First-principles data

[r2SCAN+rVV10] Si40C44H60 model of a-SiC:H at 42 at% H, one CO2 molecule, at one cell's bottleneck, in a ring of 9 Si and 9 C atoms, centred 1.19 Å from the nearest atom of the undisturbed glass, closest contact C to H 1.90 Å, at the transition state (remark: the glass is a bond-switching model; for the intact gas, which may also react with the glass): harmonic wavenumber ν̃ of the highest-frequency guest mode in a rigid glass matrix = 2390 cm^-1, ω_harm of the guest (2nd highest mode, fixed host) = 1330 cm^-1, harmonic wavenumber ν̃ of the 3rd highest guest mode in a rigid glass matrix = 580 cm^-1, 4th highest harmonic vibrational wavenumber of the guest in the rigid glass = 530 cm^-1, 5th highest harmonic vibrational wavenumber of the guest in the rigid glass = 300 cm^-1, 6th highest harmonic vibrational wavenumber of the guest in the rigid glass = 280 cm^-1
[r2SCAN+rVV10] organosilicate glass (SiCOH) with CH2 as a quarter of its bridges (modelled as Si32C16O48H32), one Ar atom, at one cell's bottleneck, in a ring of 11 Si, 3 C and 8 O atoms, centred 0.89 Å from the nearest atom of the undisturbed glass, closest contact Ar to H 2.37 Å, at the transition state (remark: the glass is a bond-switching model): harmonic wavenumber ν̃ of the highest-frequency guest mode in a rigid glass matrix = 220 cm^-1, ω_harm of the guest (2nd highest mode, fixed host) = 170 cm^-1